Simulation summary

Ni5O8 [C2/m] / HSE12s (remark: not the ground state) / largest local magnetic moment (spin contribution): 1.720 μB
SrPd2Ga [P63/mmc], (10-10) face, 11.3-Å-thick slab / SOGGA / D(E) averaged from about 0.2 eV below to about 0.2 eV above E_F: 0.557 states/eV per atom
CaBiO3 [R3] / r2SCAN+D3(BJ)-ATM / computed max. energy gap near E_F: 2.292 eV / computed E_LUMO − E_HOMO: 2.292 eV
CaV2O5 [P21/m], Ba_Ca, 1 out of 4 / LC-ωPBE (remark: doubtful) / computed max. energy gap near E_F: 9.263 eV
Sc4Hf3ZrN8 [R-3m], v_Hf^0, 32 atoms per supercell / HSE06 hybrid DFT / D(E) averaged from about 0.4 eV below to about 0.4 eV above E_F: 0.139 states/eV per atom
wurtzite MgTe, Pd_Mg, 1 out of 36 / r2SCAN+D3(BJ)-ATM / total magnetic moment per cell: 2 μB / largest local magnetic moment (spin contribution): 0.776 μB
Na2PtC6N6 [P-31m] / SevenNet-l3i5+D3(BJ) (machine-learned potential) / volume: 16.3 Å³/atom
ScAgTe2 [P-421m] / r2SCAN+D3(BJ) / volume: 26.3 Å³/atom
Hf2CrN3 [I4/mmm], (001) face, 13.1-Å-thick slab / MS-B86bl (remark: doubtful: it includes the strain energy of another functional's geometry) / specific surface energy: 0.94 J/m^2
Zn3CoF8 [C2/m] / LDA+U / magnetic moment: 0.25 Bohr magnetons per atom
HfZrB4 [P6/mmm] / DFT (PBEsol) / heat of formation: -1.08 eV per atom
TiPdAu2 [Pmmn] / PET-OMat-S (machine-learned potential) / B_0: 158 GPa